[DFT (r2SCAN)] Zr4AsN2S [P-6m2, #187], (11-20) surface, 6.8 Å thick: surface formation energy = 1.76 J/m^2